According to RPBE//r2SCAN+rVV10, the reaction MoO2Cl* → MoO2* + Cl* (further dissociation; following MoO2Cl2 → MoO2Cl* + Cl*; the grafted Mo is bonded to three Ir of the surface) on bare Ir(111) (1.02 nm² cell) (remark: not checked against measurements) has an activation energy of 0.68 eV and a reverse reaction barrier of 0.10 eV.
According to r2SCAN meta-GGA, an O atom (bonded to 4 In; 2.81 Å from the defect) at an O vacancy holding one H (charge -1; as H on metal; the missing O was bonded to 3 In; nearest metals In at 2.1 Å, In at 2.2 Å, In at 2.4 Å, Ga at 2.9 Å and In at 3.5 Å) in a-InGaZnO (In:Ga:Zn = 10:1:1) (remark: not checked against measurements; a learned potential made the glass; it may ionize in a larger cell; metals trap two of the electrons, and in HSE06 such forms are almost never as stable as charge +1; includes a lasting rearrangement of the glass; without the cell's charged background, about 0.2 eV higher per unit of positive charge; with the core hole its sign may differ) has a ΔE_B(O 1s, initial state) with respect to the pristine-film O average of 0.17 eV and an initial-state contribution to the O 1s binding energy shift, referenced to the same atom with no defect present of 0.25 eV.
According to HSE06 on r2SCAN geometries, interstitially incorporated In in amorphous SiO2 (charge state +1, averaged over cells) (remark: the same calculation in r2SCAN missed its lab check; a learned potential made the glass) has an activation barrier for moving 10 Å from the ground-state site of 0.84 eV.
According to one-shot HSE06 on r2SCAN+rVV10 orbitals and geometries, a free-standing (-201) film of 10 cation layers cut from θ (C2/m) Al2O3 (indexed on a 11.8 × 2.9 × 5.6 Å cell, bare) (remark: not checked against measurements) has a surface energy σ (mean of both faces) of 1.26 J m⁻², an energy relative to the bulk α (corundum, R-3c) phase of 207.0 meV per cation and an energy of the crystal that it was cut from relative to the bulk α (corundum, R-3c) phase of 45.1 meV per cation.
At the optB88-vdW//rev-vdW-DF2 level, the loss of one O atom from adsorbed HCHO to the Co(0001) surface, leaving CH2* and O* (remark: the same calculation in rev-vdW-DF2 missed its lab check) shows an E_a from the adsorbed reactant of 0.66 eV and an E_a,app (from the gas-phase reactant) of -0.37 eV.
At the CCSD(T)//ωB97X-D3(BJ) level, the electron-impact fragmentation of CoF(CO)2 gas into the cation Co(CO)2⁺ and the atomic anion F⁻ (remark: not checked against measurements) shows a thermochemical threshold at 0 K of 8.30 eV.
At the B2GP-PLYP-D3(BJ)//ωB97X-D3(BJ) level, the gas-phase dissociative ionization e⁻ + AlMe(SH) → AlMe + SH⁺ + 2 e⁻ (remark: not checked against measurements) shows a thermochemical threshold at 0 K of 12.87 eV.
At the ωB97M-V/SMD//B3LYP-D4 level, the second intermediate in the aqueous cleavage of the Si-Si bond of Si(SiH3)2(OH)-SiH3 (a cluster model of silicon) by F⁻ (no further explicit waters, etchant at 1 mol/L, associative path; at this point: with the bond broken and a new group on the center) shows an IAO charge on the central Si atom of 1.10 e, a q_IAO(leaving Si) of -0.24 e and a WBI of the newly formed Si–F bond of 0.58.
At the RPBE + transition-state theory with r2SCAN vibrations level, Ru2Al3 in I4/mmm (stoichiometric crystal) (remark: the same calculation in r2SCAN missed its lab check on diffusion in compounds; a lower path may exist; uses lower magnetic states in which it wasn't relaxed) shows an E_a(Al, ∥ c, 300 °C) for net transport, non-tracer of 3.84 eV, a log₁₀(D_c / cm² s⁻¹) for net Al transport at 100 °C (non-tracer) of -52.2, a log₁₀(D_c / cm² s⁻¹) for net Al transport at 300 °C (non-tracer) of -34.1 and a log₁₀(D_c / cm² s⁻¹) for net Al transport at 400 °C (non-tracer) of -29.1.
According to r2SCAN meta-GGA, a Si vacancy near the interface of SiO2 on 4H-SiC(11-20) (0.7 Å into the 4H-SiC from interface 2, at a site bonded to 3 C + 1 O, Fermi level at the VBM of 4H-SiC, against Si) (remark: one site in one model; the defect moves or rebonds away from this site; includes a wider rearrangement of the stack; probably a metastable form; not checked against measurements) has an E^f (q = -2) of 7.83 eV.
At the r2SCAN ΔSCF on r2SCAN+rVV10 geometries level, a Y atom (bonded to 6 N and 3 C) of gaseous tris(N,N'-diisopropylformamidinato)yttrium (Y(iPr-fmd)3) (isolated gas-phase molecule) (remark: its lab check passed, but lacked some of these elements; less sure for a transition metal in a compound) shows a core-level Y 3d5/2 binding-energy shift (relative to Y bonded to 15 C in gaseous YCp3) of -0.46 eV, an initial-state part of the Y 3d5/2 shift (relative to Y bonded to 15 C in gaseous YCp3) of -0.97 eV and a final-state (screening) part of the Y 3d5/2 shift (relative to Y bonded to 15 C in gaseous YCp3) of 0.51 eV.
At the HSE06 hybrid DFT level, a Hg-for-Si substitution in β-N4Si3 in P63/m (total magnetization (μB): 2 for q = 0, 1 for q = -1) (remark: such values missed their lab check) shows a photoluminescence linewidth at 0 K for recombination of a conduction-band electron with the defect in charge state 0 of 0.44 eV.
At the B3LYP-D4/C-PCM level, TS1 (aqueous Si–O cleavage by HF2⁻, Si(OH)3-OSi(OH)3 cluster model of SiO2) (4 further explicit waters, etchant at 1 mol/L, associative path; at this point: Si-F forms) shows a d(Si–O) for the bond to the leaving group of 1.631 Å, an imaginary frequency magnitude of 182 cm-1, a length of the forming Si–F bond of 2.211 Å and a forming bond–leaving group bond angle of 85 degrees.
According to r2SCAN-D4/SMD//B3LYP-D4, the aqueous oxidation of the Ge-Si bond of GeF3-SiH3 (a cluster model of SiGe) by peracetic acid (3 further explicit waters, etchant at 1 mol/L, multistep oxidation) (remark: this method missed its lab check; ωB97M-V's barriers for Ge and SiGe are far above those from measured etch rates) has a ΔG‡(25 °C, largest rise from reactants or any earlier minimum) of 30.2 kJ/mol and a log10 of the Eyring rate constant per bond (s⁻¹) at 25 °C and 1 M etchant of 7.5.
At the r2SCAN meta-GGA level, the CsCl-type IrAl(110) / 7 atomic planes of N-terminated rock-salt TiN(111) / CsCl-type IrAl(110) junction (listed from the bottom up, matched at 6:10:6 surface cells, strained by up to 1.3%, each crystal's close-packed rows turned from the last one's by 19° then 19°) (remark: an idealized interface) shows a net Bader charge per unit area of the lower IrAl of 7.7 e/nm², a TiN net Bader charge per unit interface area of -15.3 e/nm² and a net Bader charge per unit area on the top IrAl of 7.7 e/nm².
At the PBE0-D3(BJ) on r2SCAN+rVV10 geometries level, the reaction Si-O + NH3 → Si-NH2 + H-O of one molecule with one Si-O bond in borophosphosilicate glass (Si28B6P4O75, B:P:Si = 3:2:14) (at one 1.65 Å bond selected for low product energy, attacked Si coordinated by 4 O, leaving O by 1 P and 1 Si, Si–O–P angle 137°) (remark: the glass is a bond-switching model) shows a theoretical E_g (Γ point, unreacted cell without the molecule) of 7.73 eV, a theoretical zone-centre energy gap of the cell before the neighbouring molecule reacts of 7.62 eV, a theoretical Γ-point band gap of the cell at the transition state of 6.56 eV and a theoretical E_g(Γ) of the product cell of 6.72 eV.
According to r2SCAN meta-GGA, a free-standing 1.71 nm thick (0001) film of Ru in P63/mmc (8 atomic layers, with 7.9 F atoms/nm² adsorbed in an ordered layer on the top face, 300 K, current along [11-20], by projection on atomic spheres) has a proportion of the total ballistic conductance G_bal in atomic plane 6, counting from the top of 11.3 %, a proportion of the total ballistic conductance G_bal in atomic plane 7, counting from the top of 12.0 % and a proportion of the total ballistic conductance G_bal in atomic plane 8, counting from the top of 16.7 %.
At the rev-vdW-DF2 level, the loss of one Br atom from adsorbed AlBr3 to the W(110) surface, leaving AlBr2* and Br* (remark: this method missed its lab check; a pose with a barely broken bond is lower) shows an E_a from the adsorbed reactant of 0.00 eV.
At the ωB97X-D3(BJ) level, gaseous Sn(OH)(dmamp) (name: (1-dimethylamino-2-methyl-2-propoxo)(hydroxo)tin) shows a zero-point energy correction of 5.852 eV.
At the scalar-relativistic MP2 level, an isolated neutral Ge–Pb atom pair (lowest electronic state found, relative to the separated-atom limit) (remark: not checked against measurements; lacks spin-orbit coupling, which matters here) shows an interaction energy at a separation of 1.8 Å of 3.679 eV, an interaction energy at a separation of 2 Å of -0.059 eV, an interaction energy at a separation of 2.2 Å of -1.581 eV and an interaction energy at a separation of 2.4 Å of -2.200 eV.
According to DD-PBE0, N on O's site in amorphous In-Ga oxide (In:Ga = 3:1) (at an O site originally bonded to In at 2.06 Å, In at 2.07 Å, In at 2.10 Å, Fermi level at the conduction band minimum, against ½N2 and ½O2) (remark: a learned potential made the glass; not checked against measurements, and a related check on crystals missed; one site in one model) has a defect formation energy E^f[X^q] for q = +1 of 5.37 eV and a defect formation energy E^f[X^q] for q = -1 of 4.62 eV.
At the r2SCAN meta-GGA level, an O atom (bonded to 1 In, 2 Ga and 1 Zn at 1.88 to 2.28 Å) in a-InGaZnO (In:Ga:Zn = 1:3:2) (no defects, quench #3) (remark: such values missed their lab check; a learned potential made the glass) shows a nuclear quadrupole coupling constant C_Q of ¹⁷O of 1.95 MHz and an electric field gradient asymmetry parameter of 0.55.
At the HSE06 hybrid DFT level, oxygen vacancy near the Al2O3/GaN(0001) interface (3.1 Å from the Ga-face GaN (0001) interface (interface 1) into the amorphous Al2O3, bonded to 3 Al, E_F at the GaN VBM, O2-molecule reservoir) (remark: one site in one model; not checked against measurements) shows an E^f (q = +1) of 3.67 eV and an E^f (q = 0) of 6.13 eV.
At the rev-vdW-DF2 level, the reaction TiCp2* + H* → Ti(Cp)* + CpH* on Al-terminated Al3Ti(110) (remark: a lower path, on which other bonds change too, may exist; the barrier may be far too high, as the path may not begin at the reactant's lowest pose; the path may not begin at the reactant's pose; DFT didn't follow the whole path) shows a TS Ti···C distance (bond cleavage) of 2.41 Å, a C–H distance in the transition state, forming bond of 2.69 Å, a ν_imag of the transition state (magnitude, slab frozen) of 97 cm-1, a net atomic Bader charges summed over the adsorbate in the transition state of -0.74 e and a ZPE correction to the forward barrier of 0.03 eV.